First-principles data

formula; case; method; remark; elastic constant C44 [GPa]; elastic constant C55 [GPa]; elastic constant C66 [GPa]
polar Pca2₁ Hf0.5Zr0.5O2 containing Zn on 3.12% of cation sites together with compensating O-site vacancies on 1.56% of O sites; (001) film, -2% biaxial strain, Zr16Hf15ZnO63 SQS cell, single domain, axis 1 = long axis, axis 3 ∥ P (fluorite reference); PBEsol; not checked against measurements; 81; 87; 131
polar orthorhombic (Pca21) Hf0.5Zr0.5O2 with Ca on 3.12% of the cation sites and compensating vacancies on 1.56% of the O sites; (001) film at -3% biaxial strain, one quasi-random Zr16Hf15CaO63 cell, single domain, axis 1 the long one and 3 along the polarization as counted from fluorite; r²SCAN+rVV10; not checked against measurements; 93; 99; 143
polar orthorhombic (Pca21) HfO2 with Al on 3.12% of the cation sites and Nb on 3.12% of the cation sites; stress-free, one quasi-random Hf30AlNbO64 cell, single domain, axis 1 the long one and 3 along the polarization as counted from fluorite; r²SCAN+rVV10; not checked against measurements; 94; 93; 132
polar Pca2₁ ZrO2 containing Y on 12.5% of cation sites together with compensating O-site vacancies on 3.12% of O sites; (111) film, +2% biaxial strain, Zr28Y4O62 SQS cell, single domain, axis 1 = long axis, axis 3 ∥ P (fluorite reference); r²SCAN+rVV10; "not checked against measurements; the polar phase is strongly distorted; a more distorted form of the stress-free polar phase is lower"; 51; 34; 73
polar Pca2₁ Hf0.25Zr0.75O2 containing Ba on 6.25% of cation sites together with compensating O-site vacancies on 3.12% of O sites; fully relaxed, one Zr23Hf7Ba2O62 special quasirandom structure (SQS), single-domain, x_1 along the long axis and x_3 along P, with P referenced to fluorite; r2SCAN; not checked against measurements; 81; 70; 95
polar orthorhombic Hf0.5Zr0.5O2 (space group 29) with a cation-site Ce fraction of 3.12%; fully relaxed, one Zr16Hf15CeO64 special quasirandom structure (SQS), single-domain, x_1 along the long axis and x_3 along P, with P referenced to fluorite; HSE06; not checked against measurements; 93; 85; 125
polar orthorhombic ZrO2 (space group 29) with a cation-site Ce fraction of 3.12%; fully relaxed, one Zr31CeO64 special quasirandom structure (SQS), single-domain, x_1 along the long axis and x_3 along P, with P referenced to fluorite; r²SCAN+rVV10; not checked against measurements; 87; 88; 123
polar Pca2₁ Hf0.5Zr0.5O2 containing Be on 9.38% of cation sites together with compensating O-site vacancies on 4.69% of O sites; fully relaxed, one Zr15Hf14Be3O61 special quasirandom structure (SQS), single-domain, x_1 along the long axis and x_3 along P, with P referenced to fluorite; PBEsol; not checked against measurements; 68; 72; 88
o-ZrO2 (Pca2₁, polar) with 1.56% of O sites vacant and uncompensated; (111) film, biaxial misfit strain +2%, Zr32O63 computational cell, one domain, axis 1 longest, P defined relative to fluorite and pointing along axis 3; PBEsol; not checked against measurements; 75; 66; 103
gadolinium- and cerium-doped Pca2_1 ZrO2 with the two dopants on 6.25% and 3.12% of the cation sites respectively and 1.56% of the O sites vacant for charge compensation; fully relaxed, one Zr29Gd2CeO63 special quasirandom structure (SQS), single-domain, x_1 along the long axis and x_3 along P, with P referenced to fluorite; HSE06; not checked against measurements; 79; 67; 101
polar orthorhombic (Pca21) HfO2 with Mg on 6.25% of the cation sites and compensating vacancies on 3.12% of the O sites; (111) film at +2% biaxial strain, one quasi-random Hf30Mg2O62 cell, single domain, axis 1 the long one and 3 along the polarization as counted from fluorite; r²SCAN+rVV10; not checked against measurements; 72; 64; 94
polar orthorhombic HfO2 (space group 29) with a cation-site Sn fraction of 12.5%; fully relaxed, one Hf28Sn4O64 special quasirandom structure (SQS), single-domain, x_1 along the long axis and x_3 along P, with P referenced to fluorite; HSE06; not checked against measurements; 95; 67; 123
polar Pca2₁ Hf0.5Zr0.5O2 containing Ga on 18.8% of cation sites together with compensating O-site vacancies on 4.69% of O sites; fully relaxed, one Hf13Zr13Ga6O61 special quasirandom structure (SQS), single-domain, x_1 along the long axis and x_3 along P, with P referenced to fluorite; HSE06; not checked against measurements; 74; 45; 85
polar orthorhombic (Pca21) HfO2 with In on 12.5% of the cation sites and Ta on 12.5% of the cation sites; fully relaxed, one Hf24In4Ta4O64 special quasirandom structure (SQS), single-domain, x_1 along the long axis and x_3 along P, with P referenced to fluorite; r2SCAN; not checked against measurements; 91; 81; 124
aluminum- and yttrium-doped Pca2_1 Hf0.5Zr0.5O2 with the two dopants on 3.12% and 3.12% of the cation sites respectively and 1.56% of the O sites vacant for charge compensation; fully relaxed, one Hf15Zr15AlYO63 special quasirandom structure (SQS), single-domain, x_1 along the long axis and x_3 along P, with P referenced to fluorite; PBEsol; not checked against measurements; 77; 74; 111
polar orthorhombic (Pca21) Hf0.5Zr0.5O2 with Gd on 6.25% of the cation sites and compensating vacancies on 1.56% of the O sites; (001) film at +2% biaxial strain, one quasi-random Hf15Zr15Gd2O63 cell, single domain, axis 1 the long one and 3 along the polarization as counted from fluorite; r²SCAN+rVV10; not checked against measurements; 81; 63; 96
polar Pca2₁ ZrO2 containing La on 6.25% of cation sites together with compensating O-site vacancies on 1.56% of O sites; (001) film, +3% biaxial strain, Zr30La2O63 SQS cell, single domain, axis 1 = long axis, axis 3 ∥ P (fluorite reference); LDA; not checked against measurements; 74; 53; 81
polar orthorhombic (Pca21) Hf0.5Zr0.5O2 with Al on 6.25% of the cation sites and Ta on 6.25% of the cation sites; (001) film, -2% biaxial strain, Hf14Zr14Al2Ta2O64 SQS cell, single domain, axis 1 = long axis, axis 3 ∥ P (fluorite reference); r²SCAN+rVV10; not checked against measurements; 94; 98; 134
polar Pca2₁ ZrO2 containing Be on 3.12% of cation sites together with compensating O-site vacancies on 1.56% of O sites; fully relaxed, one Zr31BeO63 special quasirandom structure (SQS), single-domain, x_1 along the long axis and x_3 along P, with P referenced to fluorite; HSE06; not checked against measurements; 80; 55; 107
polar Pca2₁ Hf0.5Zr0.5O2 containing Al on 6.25% of cation sites together with compensating O-site vacancies on 1.56% of O sites; (001) film, -1% biaxial strain, Hf15Zr15Al2O63 SQS cell, single domain, axis 1 = long axis, axis 3 ∥ P (fluorite reference); r²SCAN+rVV10; not checked against measurements; 72; 67; 114
Pca21-phase HfO2 with Ce on 6.25% of cation sites, the Ce dopants taking adjacent cation planes normal to the polar phase's c axis in succession; stress-free Hf30Ce2O64 cell, monodomain, 1 = long axis, 3 = polarization direction with fluorite as the nonpolar reference; r²SCAN+rVV10; not checked against measurements; 96; 93; 134
ZrO2 (polar orthorhombic, No. 29) doped with Ga on 6.25% of cation sites and F on 3.12% of anion sites; fully relaxed, one Zr30Ga2O62F2 special quasirandom structure (SQS), single-domain, x_1 along the long axis and x_3 along P, with P referenced to fluorite; PBEsol; not checked against measurements; 73; 68; 104
polar Pca2₁ Hf0.75Zr0.25O2 containing La on 6.25% of cation sites together with compensating O-site vacancies on 1.56% of O sites; fully relaxed, one Hf23Zr7La2O63 special quasirandom structure (SQS), single-domain, x_1 along the long axis and x_3 along P, with P referenced to fluorite; LDA; not checked against measurements; 88; 87; 120
polar orthorhombic (Pca21) ZrO2 with Lu on 12.5% of the cation sites and Ta on 12.5% of the cation sites; fully relaxed, one Zr24Lu4Ta4O64 special quasirandom structure (SQS), single-domain, x_1 along the long axis and x_3 along P, with P referenced to fluorite; r²SCAN+rVV10; not checked against measurements; 86; 86; 124
polar Pca2₁ Hf0.75Zr0.25O2 containing Sr on 6.25% of cation sites together with compensating O-site vacancies on 3.12% of O sites; fully relaxed, one Hf23Zr7Sr2O62 special quasirandom structure (SQS), single-domain, x_1 along the long axis and x_3 along P, with P referenced to fluorite; r²SCAN+rVV10; not checked against measurements; 90; 81; 110
polar orthorhombic (Pca21) ZrO2 with Sr on 6.25% of the cation sites and compensating vacancies on 3.12% of the O sites; (111) film at -2% biaxial strain, one quasi-random Zr30Sr2O62 cell, single domain, axis 1 the long one and 3 along the polarization as counted from fluorite; LDA; "not checked against measurements; the polar phase is strongly distorted"; 76; 71; 85
non-centrosymmetric orthorhombic HfO2 (Pca2_1) with a cation-site Al fraction of 12.5%, a compensating O-site vacancy fraction of 3.12% and dopant clustering on adjacent sites; stress-free Hf28Al4O62 cell, monodomain, 1 = long axis, 3 = polarization direction with fluorite as the nonpolar reference; HSE06; not checked against measurements; 93; 60; 113
polar orthorhombic ZrO2 (space group 29) with a cation-site Ce fraction of 6.25%; (111) film, +1% biaxial strain, Zr30Ce2O64 SQS cell, single domain, axis 1 = long axis, axis 3 ∥ P (fluorite reference); r²SCAN+rVV10; not checked against measurements; 82; 76; 111
polar orthorhombic (Pca21) Hf0.5Zr0.5O2 with Sc on 3.12% of the cation sites and P on 3.12% of the cation sites; fully relaxed, one Hf15Zr15ScPO64 special quasirandom structure (SQS), single-domain, x_1 along the long axis and x_3 along P, with P referenced to fluorite; LDA; not checked against measurements; 85; 86; 121
polar orthorhombic (Pca21) ZrO2 with Ge on 6.25% of the cation sites, with the dopants filling adjacent cation planes in turn, normal to the polar phase's c axis; stress-free, Zr30Ge2O64 cell, single domain, axis 1 the long one and 3 along the polarization as counted from fluorite; HSE06; not checked against measurements; 73; 37; 85
polar orthorhombic (Pca21) HfO2 with Gd on 6.25% of the cation sites and compensating vacancies on 1.56% of the O sites; (111) film at +2% biaxial strain, one quasi-random Hf30Gd2O63 cell, single domain, axis 1 the long one and 3 along the polarization as counted from fluorite; r2SCAN; not checked against measurements; 81; 48; 97
polar orthorhombic HfO2 (space group 29) with a cation-site Ti fraction of 12.5%; (111) film, 0% biaxial strain, Hf28Ti4O64 SQS cell, single domain, axis 1 = long axis, axis 3 ∥ P (fluorite reference); LDA; not checked against measurements; 91; 95; 139